1. HCOOH* → COOH* + H* on Mo(110) precovered with 4.5 N(CH₃)₂/nm², cell cross-section 1.12 nm^2: RPBE//rev-vdW-DF2 (remark: the layer rearranges into a higher form than its reference, and a lower one may exist) Ea,rev (from separately adsorbed products) 0.92 eV, coverage-induced shift of the transition-state energy from its clean-surface value, both relative to the gas phase 1.06 eV
2. α-cristobalite SiO2(101) with 4.9 single silanols per nm², band of the O-H stretch of weakly hydrogen-bonded OH bonded to Si (the 2nd highest in wavenumber of 3 such; one mode per cell) at the reacting site after the step Zr-O-H* + HfCl4 → Zr-O-HfCl3* + HCl (earlier: ZrCl4 binds at O-H and loses Cl as HCl, then H2O replaces the grafted group's Cl with OH, releasing HCl (three times)), 1.6 nm² cell: r2SCAN+rVV10 (remark: the product may have lower forms) mean length of the bonds involved in the stretch 0.968 Å, Cartesian IFC between the bonded atoms in the bond direction 46.6 eV/Å², dHB(H···Cl) 2.40 Å
3. AlH3(N(CH3)3) adsorbed on Al/Sc-terminated Al3Sc(111) precovered with 2.5 (MeCp) per nm², cell cross-section 2.03 nm^2: RPBE//rev-vdW-DF2 (remark: the same calculation in rev-vdW-DF2 missed its lab check on clean surfaces; the surface itself rearranges; the layer rearranges into a higher form than its reference, and a lower one may exist; it may split as it lands; may include a further rebuilding of the surface) ΔE_ads (negative for stable adsorption) 0.52 eV
4. near-interface W_Ga plus H in an a-HfO₂/a-InGaZnO₄ stack, d_int = 6.1 Å (in a-InGaZnO₄, from interface #1): r2SCAN meta-GGA (remark: one site in one model; one charge is only metastable; the glass itself may hold the carrier; includes a wider rearrangement of the stack; an unsure charge correction; not checked against measurements) +4/+2 trap level above the valence band edge of amorphous InGaZnO₄ 2.37 eV, +3/+2 trap level above the valence band edge of amorphous InGaZnO₄ 2.00 eV
5. wurtzite GaN, Mn_Ga–Fᵢ pair, charge +1, spin 1, about Cs symmetry, nucleus: Ga with 4 N at 1.93 to 2.01 Å, 3.24 Å from the atom with the most spin, mean of 2 alike: HSE06 hybrid DFT (remark: may be spin-contaminated; the isotropic part lacks core polarization) gallium-69 contact hyperfine constant 29.4 MHz, b(⁶⁹Ga) (axial hf term, A∥ = a + 2b) 1.75 MHz
6. bixbyite In2O3 (Ia-3), C on O's site next to Sn on In's site, in its lowest form at each charge: HSE06 hybrid DFT (remark: the pair may not be bound; the supercell may bias an open shell's anisotropy; its two charges lie on unlike sites or axes; not checked against measurements) (+2/0) charge transition level above the VBM at -1.5% hydrostatic volume change 2.319 eV, (+2/0) charge transition level above the VBM at +1.5% hydrostatic volume change 2.346 eV, defect level (+2/0) above Ev with -2% biaxial strain in the (001) plane, in the energetically preferred orientation 2.374 eV, defect level (+2/0) above Ev with +2% biaxial strain in the (001) plane, in the energetically preferred orientation 2.391 eV, defect level E(+2/0) − Ev in the most stable orientation, uniaxially stressed along [110] to -1% strain 2.362 eV, defect level E(+2/0) − Ev in the most stable orientation, uniaxially stressed along [110] to +1% strain 2.365 eV
7. the gas-phase silylation Sc(N(CH3)2)3 + Si2H6 → Sc(N(CH3)2)2(SiH3) + SiH3N(CH3)2: transition-state theory with Eckart tunneling on PBE0-D3(BJ)//ωB97X-D3(BJ) (remark: not checked against measurements; overstated, as the saddle lies below the reactants) log₁₀ of the rate coefficient in cm³ molecule⁻¹ s⁻¹ at 100 °C in the high-pressure limit -14.1, log₁₀ of the rate coefficient in cm³ molecule⁻¹ s⁻¹ at 200 °C in the high-pressure limit -13.8, log₁₀ of the rate coefficient in cm³ molecule⁻¹ s⁻¹ at 300 °C in the high-pressure limit -14.1, log₁₀ of the rate coefficient in cm³ molecule⁻¹ s⁻¹ at 400 °C in the high-pressure limit -14.2
8. pristine (-111) facet of m-HfO₂, surface Hf atom (bonded to 5 O, and to F of the adsorbate; 1.0 Å below the adsorbate-free surface's top heavy atom) beside the adsorbed product of the step WF5* → WF4* + F* (earlier: WF6 dissociates at its bond to F), surface coverage 0.76 nm⁻²: r2SCAN on r2SCAN+rVV10 geometries (remark: the product may have lower forms) Bader charge on Hf in the ground state 2.66 e, Bader charge on Hf in the core-hole state, including the charge of the hole 2.80 e
9. Ge (Fd-3m), iron on the germanium site at the undissociated screw dislocation, Burgers vector 1/2⟨110⟩, line along ⟨110⟩, core structure: glide set, reconstructed with a double period, one defect per 16.1 Å of line: r2SCAN meta-GGA (remark: this method missed its lab check in Si; the clean dislocation would itself be charged) dislocation binding energy of the defect with charge -1, positive if attractive 0.77 eV
10. reaction Ru(Me-amd)2(CO)2(g) + 3/2 SiH4(g) → Ru(s) + 3/2 SiH3N(C(CH3)(NCH3))(CH3)(g) + 1/2 C2H6(g) + CH2NH(g) + 2 CO(g), Me-amd: N,N'-dimethylacetamidinate: optB88-vdW//rev-vdW-DF2 (remark: this method missed its lab check, putting depositions too far uphill) electronic energy of reaction 1.55 eV, reaction free energy at 200 °C with each gas at 1 bar -0.39 eV, reaction free energy at 300 °C with each gas at 1 bar -0.78 eV, reaction free energy at 400 °C with each gas at 1 bar -1.17 eV
11. gas-phase reaction B(SiCl3)Cl2 → BCl2 + SiCl3: a collision-limit estimate on r2SCAN-D4//PBE0-D3(BJ) (remark: not checked against measurements) log10 of an upper bound on the high-pressure rate constant in s⁻¹ at 200 °C -17.3, log10 of an upper bound on the high-pressure rate constant in s⁻¹ at 300 °C -10.9, log10 of an upper bound on the high-pressure rate constant in s⁻¹ at 400 °C -6.4
12. Σ3 (111)[1-10] symmetric tilt CSL boundary in CsCl-type RhAl with Rh substituted by Zn, most compressed Rh substitutional site, solute coverage 1/0.61 nm⁻²: r2SCAN meta-GGA (remark: not checked against measurements; the solute relaxes over 1 Å off that site) segregation energy from substitutional solution in the RhAl bulk (negative when the solute is bound) -1.32 eV
13. non-crystalline In-Ga oxide of metal composition In:Ga = 2:1, Ga atom (bonded to 5 O; 3.91 Å from the defect) at an O vacancy holding one H (charge +1; as H on metal; the missing O was bonded to 2 In and 2 Ga; nearest metals Ga at 2.0 Å, In at 2.0 Å, In at 2.2 Å, Ga at 2.5 Å and Ga at 3.7 Å): r2SCAN meta-GGA (remark: not checked against measurements; a learned potential made the glass; without the cell's charged background, about 0.2 eV higher per unit of positive charge; with the core hole its sign may differ) Ga 1s binding energy shift in the initial-state approximation, relative to the Ga mean in the pristine film -0.07 eV, defect-induced initial-state shift in the Ga 1s binding energy of the same atom 0.05 eV
14. gaseous CoCp(PF3), name: (cyclopentadienyl)(trifluorophosphine)cobalt: ωB97M-V//ωB97X-D3(BJ) Co 3d weight in the excess-electron MO of the relaxed anion 73 %, Co 4s weight in the excess-electron MO of the relaxed anion 15 %, √⟨r²⟩ of the excess-electron orbital at the anion's equilibrium structure 1.3 Å
15. non-crystalline In-Zn oxide of metal composition In:Zn = 5:1, O atom (bonded to 3 In and 1 Zn; 2.93 Å from the defect) at an O vacancy holding two H (charge +2; as one H on metal and a hydroxyl; the missing O was bonded to 2 In and 1 Zn; nearest metals Zn at 1.9 Å, In at 2.3 Å, In at 2.5 Å, Zn at 2.7 Å and In at 3.4 Å): LAK on r2SCAN geometries (remark: such values missed their lab check; a learned potential made the glass) ¹⁷O QCC (C_Q) 4.52 MHz
16. the aqueous equilibrium [Hf(OH)6]²⁻ + C2H5NO2 ⇌ [Hf(C2H3NO2)(OH)4]²⁻ + 2 H2O, ligand, in any protonation state: acetohydroxamate: DLPNO-CCSD(T)/CBS//B3LYP-D4 plus ωB97M-V/SMD solvation with no outer waters (remark: not checked against measurements, and ωB97M-V/SMD's mean absolute error on binding constants is 9.3 log units) decadic logarithm of Keq at 25 °C 9.4